Computed values

Within optPBE-vdW, the point defect In_Bi in La₄Bi₂AsN₂ (space group C2/m, monoclinic) (1 in 6) (remark: doubtful: it includes the strain energy of another functional's geometry) is found to have a substitution energy E_sub of 0.51 eV.
Within r2SCAN, the (010) surface of In2MnZr2Se6 (space group C2/m) (11.3 Å film) is found to have a surface energy per unit area of 0.64 J m-2.
the Ti₂Pt(100) surface (space group I4/mmm, tetragonal) (6.3 Å film) was studied in r2SCAN, where its D(E) averaged from about 0.2 eV below to about 0.2 eV above EF equals 0.936 states/eV per atom.
Within r2SCAN+SOC, the point defect Cd_Ag (site 1 of 2) in Ba₂Ag (space group P31m, trigonal) (1 in 9) is found to have a D(E) averaged from about 0.4 eV below to about 0.4 eV above EF of 1.153 states/eV per atom.
FeIr₃ (space group P4/mmm, tetragonal) was studied in SOGGA, where its D(E) averaged from about 0.4 eV below to about 0.4 eV above EF equals 1.091 states/eV per atom and its largest on-site spin moment equals 2.277 μ_B.
Within HSE06, CsKNa2Se2 (space group P21/m) is found to have an average bond length from Se to its 4 closest atoms of 2.946 Å.
The point defect Nb_W in Co₂WSi₂ (space group I4/mmm, tetragonal) (1 in 5) was studied in BEEF-vdW (remark: doubtful: it includes the strain energy of another functional's geometry), where its substitution energy E_sub equals -2.05 eV.
Ca substituting for Ag in Ag2CdSiS2Se2 (space group C2) (1 in 8) was studied in r2SCAN+D3(BJ)-ATM, where its substitution energy E_sub equals -2.16 eV.
Within r2SCAN, Cu₂ZnGa₂Se₅ (space group Cm, monoclinic) (remark: doubtful: the gap is so narrow that the bands may be inverted) is found to have an electron band mass of 0.07 mₑ.
Within LDA, ZrV₇C₄S₄ (space group C2/m, monoclinic) (close pair) is found to have a D(E) averaged from about 0.4 eV below to about 0.4 eV above EF of 0.694 states/eV per atom.
A neutral Bi-on-Li antisite in LiSn2BiSe4 (space group P2/m) (32-atom cell) was studied in r2SCAN, where its average outward displacement of the defect's nearest neighbors equals 0.057 Å and its maximum host-atom displacement equals 0.115 Å.
the lead selenide(101̄0) surface (space group P6₃/mmc, hexagonal) (10.9 Å film) was studied in HSE06, where its electron affinity (EA) equals 4.18 eV. Measurements on PbSe (Fm-3m) find an electron affinity of 4.2 eV.
the InAl₃BAs₅(112̄0) surface (space group R3m, rhombohedral) (5.9 Å film) was studied in r2SCAN, where its ⟨dNN⟩ equals 2.318 Å, its slab thickness between the outermost nuclei equals 4.984 Å and its minimum interatomic distance equals 1.742 Å.
Within r2SCAN, the point defect Pb_Al in C15 lanthanum dialuminide (1 in 32) is found to have a substitution energy E_sub of 0.35 eV.
The point defect I_Br[0] in Li₂H₄O₂BrI (space group Pmm2, orthorhombic) (40-atom cell, from the pure elements) was studied in PET-OMat-S (machine-learned potential), where its E_form equals 0.59 eV.
Within HISS, Nb5Co6Pt (space group Immm) is found to have a D(E) averaged from about 0.4 eV below to about 0.4 eV above EF of 0.688 states/eV per atom.
the alpha-rubidium telluride(010) surface (space group Pnma, orthorhombic) (8.2 Å film) was studied in PBEsol, where its VBM depth below vacuum equals 3.38 eV. Experiment gives Rb2Te (phase not stated) an ionisation energy of 3.7 eV (photoemission threshold).
SrCaCuSb (space group I4̄m2, tetragonal) was studied in HSE06, where its V/N equals 28.3 Å3/atom.
Within r2SCAN, the PtSi₂(110) surface (space group Pnnm, orthorhombic) (12.3 Å film) is found to have a surface energy per unit area of 1.40 J m-2.
The point defect Sn_Zn in ordered CaMg₁.₅Zn₀.₅ (space group R3̄m, rhombohedral) (1 in 4) was studied in r2SCAN, where its substitution energy E_sub equals -1.10 eV.
Within HISS, the ScCoFeGe₂(100) surface (space group I4̄m2, tetragonal) (7.7 Å film) is found to have a D(E) averaged from about 0.2 eV below to about 0.2 eV above EF of 0.229 states/eV per atom, a spin polarization around the Fermi energy of 30.14 % and a largest on-site spin moment of 2.949 μ_B.
the ScBiSe₃(100) surface (space group P2₁/m, monoclinic) (13.0 Å film) was studied in SevenNet-l3i5 (machine-learned potential), where its surface energy per unit area equals 0.46 J m-2.
The point defect P_S (3-fold site) in Sb₂S₂Se (space group C2/m, monoclinic) (1 in 12) was studied in rev-vdW-DF2 (remark: doubtful: it includes the strain energy of another functional's geometry), where its substitution energy E_sub equals 1.41 eV.
Within r2SCAN, the NiAuSn₄(001) surface (space group P2₁/c, monoclinic) (9.9 Å film) is found to have a D(E) averaged from about 0.2 eV below to about 0.2 eV above EF of 0.479 states/eV per atom.
Hf₂FeCo₆ (space group C2/m, monoclinic) was studied in MACE-MPA-0 (machine-learned potential), where its V/N equals 13.0 Å3/atom.
Within r2SCAN, the point defect v_Al[0] (5-fold site) in CaPtPdAl₂ (space group P4/nmm, tetragonal) (30-atom cell) is found to have an average outward displacement of the defect's nearest neighbors of -0.143 Å and a maximum host-atom displacement of 0.178 Å.
Within optB86b-vdW, the point defect P_C (site 1 of 3) in Ta₄Nb₂C₃ (space group P3m1, trigonal) (1 in 12) is found to have a D(E) averaged from about 0.4 eV below to about 0.4 eV above EF of 0.378 states/eV per atom.
Within HISS+SOC, the BaAgZn₂(112̄0) surface (space group R3̄m, rhombohedral) (6.7 Å film) is found to have a work function φ of 2.98 eV.
Within PBEsol, the HfPd₅Cu₂(100) surface (space group I4/mmm, tetragonal) (8.0 Å film) is found to have a work function φ of 4.64 eV.
PdPtNi₂Si₂ (space group P2₁/m, monoclinic) was studied in N12, where its D(E) averaged from about 0.4 eV below to about 0.4 eV above EF equals 0.197 states/eV per atom.
Ca6ZrSe8 (space group I4/mmm) was studied in r2SCAN, where its lattice constant a equals 8.329 Å and its unit cell dimension c equals 11.78 Å.
the ZrCoGe(001) surface (space group Pnma, orthorhombic) (14.3 Å film) was studied in HSE06, where its theoretical band-gap energy equals 0.00 eV.